Calculated properties

According to DFT (r2SCAN), the (11-20) surface of Ag3Cu2Al2 (space group R3m) (5.6 Å film) has a work function Φ of 4.02 eV.
At the hybrid DFT (HSE06) level, a (100) thin film of HgTlCl (thickness ≈ 9 Å, indices referred to the ordered cell, Br substituted for the outermost Cl) shows a computed E_g^dir of 2.124 eV.
According to DFT (LDA), a neutral vacant Zn site (Va_Zn) (site 2 of 3) in 6H-ZnS (supercell of 36 atoms) has a computed largest energy gap near the Fermi level of 1.675 eV and a computed highest occupied to lowest unoccupied eigenvalue gap of 0.000 eV. Experimentally, undoped ZnS (6H, P63mc) has a band gap of 3.84 eV.
According to DFT (r2SCAN), a neutral C vacancy in Ti2VC (space group P63/mmc) (32-atom cell, from the pure elements) (remark: doubtful: the cells may differ in a second way, such as a distortion that only some of them made, so their differences needn't come from the stated change) has an E_f of 2.04 eV.
At the PBEsol+DMFT level, RuZn4 (space group I4/m) shows a largest long-lived d-shell local moment in the paramagnetic state of 0.167 Bohr magnetons, a largest instantaneous d-electron local moment of 1.334 Bohr magnetons and a ratio of the quasiparticle effective mass to the band mass of 1.190.
According to EV93, a neutral Pt-on-Ir antisite defect (Pt_Ir) in Sc4IrPt2Zn (space group R-3m) (supercell of 32 atoms) has an electronic DOS in a window of about ±0.4 eV centered on the Fermi energy of 0.606 states/eV per atom.
According to DFT (PBEsol), a PdCuAl2(110) slab (space group Fm-3m) (8.5 Å thick film) (remark: doubtful) has an electronic DOS in a window of about ±0.2 eV centered on the Fermi energy of 0.386 states/eV per atom.
According to PBEsol+DMFT, Li on the Fe site (Li_Fe) (next to 8 Fe) in Fe11Si5 (space group Pm-3m) (1-in-22 replacement) has a largest long-lived d-shell local moment in the paramagnetic state of 2.344 Bohr magnetons and a largest instantaneous d-electron local moment of 2.607 Bohr magnetons.